| formula | space group | case | theory | remark | result |
|---|---|---|---|---|---|
| LiDy6VO12 | Cm | - | DFT-r2SCAN | - | formation energy per atom -3.53 eV/atom |
| ZrSnSi2Se6 | P312 | start: r²SCAN, carriers: holes | G0W0@r2SCAN | - | hole mass m_h at the G_0W_0 level (min. over directions) 0.68 mₑ; G₀W₀ quasiparticle hole mass in the direction of largest mass 1.13 mₑ; assured G0W0 hole DOS effective mass 3.08 mₑ; N_v*K* (holes, G_0W_0) 9.7; assured G₀W₀ valence-band complexity factor 8.9 |
| ZnGa2GeN4 | Cmc21 | - | DFT-r2SCAN | - | average volume per atom 11.4 Å3/atom |
| HfOBr2 | Immm | - | DFT-r2SCAN | - | formation energy per atom -2.27 eV/atom |
| SiTeSe | C2/m | - | r2SCAN+rVV10 with independent particles and HSE06's gap, where absorption reaches 1 per μm | by direct transitions alone, 0.66 eV above the indirect gap | E(α = 1 μm⁻¹) 2.16 eV |
| PbGa2O5 | Cmcm | wavelength: 355, thickness: 2000, diameter: 80, bias: 5, gap: HSE06, bands: semilocal, permittivity: 15 | a photodiode's simulation (drift-diffusion from r2SCAN and HSE06, with an input set by hand) | with an input set by hand | photodiode 3 dB bandwidth 6.19 GHz; quantum efficiency at a wavelength of 355 nm 100 %; η × f_3dB 6.19 GHz; J_sat 592.8 A/cm² |
| NaMg2BiSe | P21/c | (102) surface plane | r2SCAN+rVV10 | - | specific surface energy 0.44 J/m2 |
| ZnIn3As3Te | R3m | (10-11) surface plane | r2SCAN+rVV10 | may be polar | specific surface energy 0.85 J/m2 |